Computed values

We ran r2SCAN+rVV10 on the reaction Si-O + HCl → Si-Cl + H-O of one molecule with one Si-O bond in organosilicate glass (SiCOH) with two methyl groups to three Si (modelled as Si27C18O45H54) (at one 1.63 Å bond picked for a low transition state, with the attacked Si bonded to 3 O and 1 C, and the leaving O to 2 Si at an angle of 140° to the bond, at the transition state) (remark: the glass is a bond-switching model) and found that its Bader charge of the attacked Si is 3.06 e, its Bader charge of the leaving O is -1.52 e, its Bader charge of the molecule's Cl is -0.76 e and its Bader charge of the transferred H is 0.67 e.